Calculated properties

At the DFT-r2SCAN level, a Ga atom (bonded to 4 O; to 5 O without the defect; 2.46 Å from the defect) at interstitial H (charge -1; as a hydroxyl; nearest metals Ga at 2.4 Å, Ga at 2.5 Å, In at 2.6 Å, In at 2.9 Å and Ga at 3.3 Å) in amorphous In-Ga-Zn-O (In:Ga:Zn = 3:2:1) (remark: not checked against measurements; a learned potential made the glass; metals trap two of the electrons, and in HSE06 such forms are almost never as stable as charge +1; without the cell's charged background, about 0.2 eV higher per unit of positive charge; with the core hole its sign may differ) shows an initial-state Ga 1s binding-energy shift (relative to its element's mean in the defect-free film) of -0.09 eV and an initial-state Ga 1s binding-energy shift (relative to the same atom without the defect) of 0.15 eV.
At the DFT-r2SCAN level, a Ga atom (bonded to 4 O; 3.53 Å from the defect) at an O vacancy with one H 2.4 Å away (charge -1; as H on metal; the missing O was bonded to 1 Ga and 2 Zn; the metals nearest to the vacant site are Zn at 1.5 Å, Ga at 1.6 Å, Zn at 1.6 Å, Zn at 3.5 Å and Ga at 3.6 Å) in low-density amorphous InGaZnO4 (5.24 g/cm³) (remark: not checked against measurements; a learned potential made the glass; metals trap two of the electrons, and in HSE06 such forms are almost never as stable as charge +1; without the cell's charged background, about 0.2 eV higher per unit of positive charge; with the core hole its sign may differ) shows an initial-state Ga 1s binding-energy shift (relative to its element's mean in the defect-free film) of -0.01 eV and an initial-state Ga 1s binding-energy shift (relative to the same atom without the defect) of -0.05 eV.
According to DFT-r2SCAN, a Ga atom (bonded to 5 O; 3.36 Å from the defect) at interstitial H (charge -1; as H on metal; nearest metals Ga at 1.5 Å, Ga at 2.2 Å, Ga at 2.6 Å, Ga at 3.2 Å and Ga at 3.3 Å) in indium gallium oxide (amorphous, 1 In per 5 Ga) (remark: not checked against measurements; a learned potential made the glass; usually not the lowest form at this charge; without the cell's charged background, about 0.2 eV higher per unit of positive charge; with the core hole its sign may differ) has an initial-state Ga 1s binding-energy shift (relative to its element's mean in the defect-free film) of -0.16 eV and an initial-state Ga 1s binding-energy shift (relative to the same atom without the defect) of 0.08 eV.
According to DFT-r2SCAN, a Ga atom (bonded to 4 O; to 5 O without the defect; 3.08 Å from the defect) at interstitial H (charge +1; as a hydroxyl; nearest metals Zn at 2.4 Å, Ga at 2.4 Å, In at 2.4 Å, Zn at 2.6 Å and In at 2.7 Å) in amorphous In-Ga-Zn-O (In:Ga:Zn = 2:1:3) (remark: not checked against measurements; a learned potential made the glass; includes a lasting rearrangement of the glass; without the cell's charged background, about 0.2 eV higher per unit of positive charge; with the core hole its sign may differ) has an initial-state Ga 1s binding-energy shift (relative to its element's mean in the defect-free film) of 0.23 eV and an initial-state Ga 1s binding-energy shift (relative to the same atom without the defect) of 0.15 eV.
At the DFT-r2SCAN level, a Ga atom (with a share of the trapped electrons; neighbours O at 1.91, 1.92 and 1.94 Å; nearest metal Ga at 2.51 Å; 1.6 Å from the defect) at an O vacancy (charge 0; the missing O was bonded to 2 Ga and 1 Zn; nearest metals Ga at 1.5 Å, Ga at 1.6 Å, Zn at 3.3 Å, Ga at 3.3 Å and Ga at 3.5 Å) in gallium zinc oxide (amorphous, 2 Ga per 1 Zn) (remark: not checked against measurements; a learned potential made the glass; with the core hole its sign may differ) shows an initial-state Ga 1s binding-energy shift (relative to its element's mean in the defect-free film) of 0.05 eV and an initial-state Ga 1s binding-energy shift (relative to the same atom without the defect) of 0.00 eV.
At the DFT-r2SCAN level, a Ga atom (neighbours O at 1.81, 1.84, 1.88 and 1.89 Å; nearest metal Ga at 3.18 Å; 2.4 Å from the defect) at interstitial H (charge +1; as a hydroxyl; nearest metals Ga at 2.4 Å, Ga at 2.7 Å, In at 2.8 Å, In at 2.8 Å and In at 2.8 Å) in amorphous In-Ga oxide (In:Ga = 1:1) (remark: not checked against measurements; a learned potential made the glass; without the cell's charged background, about 0.2 eV higher per unit of positive charge; with the core hole its sign may differ) shows an initial-state Ga 1s binding-energy shift (relative to its element's mean in the defect-free film) of 0.43 eV and an initial-state Ga 1s binding-energy shift (relative to the same atom without the defect) of 0.34 eV.
At the DFT-r2SCAN level, a Ga atom (bonded to 4 O; 2.81 Å from the defect) at interstitial H (charge -1; as a hydroxyl; nearest metals Zn at 2.4 Å, Zn at 2.5 Å, Ga at 2.6 Å, Ga at 2.8 Å and Zn at 3.0 Å) in gallium zinc oxide (amorphous, 1 Ga per 1 Zn) (remark: not checked against measurements; a learned potential made the glass; metals trap two of the electrons; includes a lasting rearrangement of the glass; without the cell's charged background, about 0.2 eV higher per unit of positive charge; with the core hole its sign may differ) shows an initial-state Ga 1s binding-energy shift (relative to its element's mean in the defect-free film) of -0.49 eV and an initial-state Ga 1s binding-energy shift (relative to the same atom without the defect) of -0.06 eV.
At the DFT-r2SCAN level, a Ga atom (bonded to 5 O; 2.55 Å from the defect) at interstitial H (charge -1; as H on metal; nearest metals Ga at 1.5 Å, Ga at 2.5 Å, Ga at 3.0 Å, Ga at 3.1 Å and Ga at 3.3 Å) in indium gallium oxide (amorphous, 1 In per 2 Ga) (remark: not checked against measurements; a learned potential made the glass; usually not the lowest form at this charge; without the cell's charged background, about 0.2 eV higher per unit of positive charge; with the core hole its sign may differ) shows an initial-state Ga 1s binding-energy shift (relative to its element's mean in the defect-free film) of -0.11 eV and an initial-state Ga 1s binding-energy shift (relative to the same atom without the defect) of -0.20 eV.
According to DFT-r2SCAN, a Ga atom (with a share of the trapped electrons; neighbours O at 1.87, 1.88 and 1.94 Å; nearest metal Zn at 2.44 Å; 1.55 Å from the defect) at an O vacancy (charge 0; the missing O was bonded to 1 Ga and 3 Zn; nearest metals Ga at 1.5 Å, Zn at 1.6 Å, Zn at 2.7 Å, Zn at 2.8 Å and Zn at 3.1 Å) in gallium zinc oxide (amorphous, 1 Ga per 5 Zn) (remark: not checked against measurements; a learned potential made the glass; with the core hole its sign may differ) has an initial-state Ga 1s binding-energy shift (relative to its element's mean in the defect-free film) of -0.32 eV and an initial-state Ga 1s binding-energy shift (relative to the same atom without the defect) of -0.40 eV.
According to DFT-r2SCAN, a Ga atom (bonded to 4 O; 3.64 Å from the defect) at an O vacancy (charge 0; the missing O was bonded to 2 Ga; nearest metals Ga at 1.4 Å, Ga at 1.6 Å, Ga at 2.7 Å, Ga at 3.6 Å and Ga at 3.6 Å) in amorphous-phase Ga2O3 (remark: not checked against measurements; a learned potential made the glass; with the core hole its sign may differ) has an initial-state Ga 1s binding-energy shift (relative to its element's mean in the defect-free film) of 0.07 eV and an initial-state Ga 1s binding-energy shift (relative to the same atom without the defect) of 0.09 eV.
At the DFT-r2SCAN level, a Ga atom (bonded to 6 O; 3.66 Å from the defect) at an O vacancy (charge 0; the missing O was bonded to 3 Ga; nearest metals Ga at 1.4 Å, Ga at 1.6 Å, Ga at 2.0 Å, Ga at 2.8 Å and Zn at 3.1 Å) in gallium zinc oxide (amorphous, 5 Ga per 1 Zn) (remark: not checked against measurements; a learned potential made the glass; with the core hole its sign may differ) shows an initial-state Ga 1s binding-energy shift (relative to its element's mean in the defect-free film) of 0.09 eV and an initial-state Ga 1s binding-energy shift (relative to the same atom without the defect) of -0.14 eV.
According to DFT-r2SCAN, a Ga atom (with a share of the trapped electrons; neighbours O at 1.84, 1.91 and 2.11 Å; nearest metal Zn at 2.46 Å; 1.49 Å from the defect) at an O vacancy with one H 2.2 Å away (charge -1; as H on metal; the missing O was bonded to 1 In, 1 Ga and 2 Zn; the metals nearest to the vacant site are Zn at 1.4 Å, Ga at 1.5 Å, Zn at 2.0 Å, In at 2.4 Å and Zn at 3.4 Å) in amorphous In-Ga-Zn-O (In:Ga:Zn = 4:2:3) (remark: not checked against measurements; a learned potential made the glass; it may ionize in a larger cell; metals trap two of the electrons, and in HSE06 such forms are almost never as stable as charge +1; without the cell's charged background, about 0.2 eV higher per unit of positive charge; with the core hole its sign may differ) has an initial-state Ga 1s binding-energy shift (relative to its element's mean in the defect-free film) of -0.08 eV and an initial-state Ga 1s binding-energy shift (relative to the same atom without the defect) of -0.03 eV.
According to DFT-r2SCAN, a Ga atom (bonded to 4 O; 3.68 Å from the defect) at an O vacancy with one H 2.4 Å away (charge -1; as H on metal; the missing O was bonded to 2 In, 1 Ga and 1 Zn; the metals nearest to the vacant site are In at 1.7 Å, Ga at 1.9 Å, Zn at 2.3 Å, In at 2.6 Å and Zn at 3.4 Å) in amorphous In-Ga-Zn-O (In:Ga:Zn = 1:3:6) (remark: not checked against measurements; a learned potential made the glass; it may ionize in a larger cell; metals trap two of the electrons, and in HSE06 such forms are almost never as stable as charge +1; without the cell's charged background, about 0.2 eV higher per unit of positive charge; with the core hole its sign may differ) has an initial-state Ga 1s binding-energy shift (relative to its element's mean in the defect-free film) of -0.05 eV and an initial-state Ga 1s binding-energy shift (relative to the same atom without the defect) of -0.48 eV.
At the DFT-r2SCAN level, a Ga atom (bonded to 5 O; 3.91 Å from the defect) at an O vacancy (charge 0; the missing O was bonded to 2 In and 1 Ga; nearest metals Ga at 1.5 Å, In at 1.9 Å, In at 2.4 Å, In at 3.2 Å and Ga at 3.3 Å) in indium gallium oxide (amorphous, 2 In per 1 Ga) (remark: not checked against measurements; a learned potential made the glass; with the core hole its sign may differ) shows an initial-state Ga 1s binding-energy shift (relative to its element's mean in the defect-free film) of -0.20 eV and an initial-state Ga 1s binding-energy shift (relative to the same atom without the defect) of 0.14 eV.
At the DFT-r2SCAN level, a Ga atom (bonded to 4 O; to 5 O without the defect; 3.56 Å from the defect) at an O vacancy (charge +2; the missing O was bonded to 1 Ga and 2 Zn; nearest metals Zn at 1.8 Å, Ga at 1.9 Å, Zn at 2.2 Å, Ga at 3.1 Å and Zn at 3.4 Å) in gallium zinc oxide (amorphous, 1 Ga per 2 Zn) (remark: not checked against measurements; a learned potential made the glass; includes a lasting rearrangement of the glass; without the cell's charged background, about 0.2 eV higher per unit of positive charge; with the core hole its sign may differ) shows an initial-state Ga 1s binding-energy shift (relative to its element's mean in the defect-free film) of 0.30 eV and an initial-state Ga 1s binding-energy shift (relative to the same atom without the defect) of 0.25 eV.
According to DFT-r2SCAN, a Ga atom (bonded to 5 O; 2.83 Å from the defect) at interstitial H (charge +1; as a hydroxyl; nearest metals Ga at 2.5 Å, Ga at 2.5 Å, Ga at 2.8 Å, Ga at 2.8 Å and In at 3.0 Å) in amorphous In-Ga-Zn-O (In:Ga:Zn = 1:4:1) (remark: not checked against measurements; a learned potential made the glass; without the cell's charged background, about 0.2 eV higher per unit of positive charge; with the core hole its sign may differ) has an initial-state Ga 1s binding-energy shift (relative to its element's mean in the defect-free film) of 0.03 eV and an initial-state Ga 1s binding-energy shift (relative to the same atom without the defect) of 0.06 eV.